Computed values

AgHg2InS4(010) surface (space group Cm), slab thickness = 10.3 Å by MS-PBEl => electron affinity 4.49 eV